DFT results

Compound, Case, Functional, Al–C distance for the 3 nearest C atoms among the neighbors of Al and of its initial site [Å], Al–C stretching force constant for the 3 nearest C atoms among the neighbors of Al and of its initial site [eV/Å²], Al–Si distance for the 3 nearest Si atoms among the neighbors of Al and of its initial site [Å], Al–Si stretching force constant for the 3 nearest Si atoms among the neighbors of Al and of its initial site [eV/Å²], Interatomic distance between Al and the 4th nearest of the silicon atoms neighboring it or its starting position [Å], Stretching constant k(Al–Si) for the 4th nearest Si among atoms neighboring Al or its starting site [eV/Å²]
3C-SiC, "aluminum substituting for carbon (Al_C), charge +3, 2 unpaired electrons, Al relaxed off the site, like an interstitial beside a vacancy", r²SCAN, 2.06, 4.8, 2.28, 10.8, 3.48, 0.4